Computed values

Ac3As2Se (space group Immm, No. 71)
functional: r2SCAN+rVV10
C_abs/V of a small sphere in water (400–700 nm): 7.6 μm²/μm³
C_abs/V of a small sphere in water (700–1350 nm): 17 μm²/μm³

LaIr2GaSi (space group P4/nmm)
functional: r²SCAN
C_abs/V of a small sphere in water (400–700 nm): 14 μm²/μm³
C_abs/V of a small sphere in water (700–1350 nm): 5.9 μm²/μm³

Tl2Cu3Br8 (space group C2/m)
functional: r2SCAN+U+rVV10
C_abs/V of a small sphere in water (400–700 nm): 18 μm²/μm³
C_abs/V of a small sphere in water (700–1350 nm): 14 μm²/μm³

Ge2RuY (space group Immm, No. 71)
functional: r²SCAN
C_abs/V of a small sphere in water (400–700 nm): 15 μm²/μm³
C_abs/V of a small sphere in water (700–1350 nm): 7.1 μm²/μm³